When ZrCo2 (Fd-3m) is measured, the C11 is 233 GPa.
Task: estimate the r2SCAN meta-GGA result for C15 ZrCo2 (space group Fd-3m).
Answer: elastic tensor component C11 246 GPa, elastic tensor component C12 124 GPa and elastic tensor component C44 88.2 GPa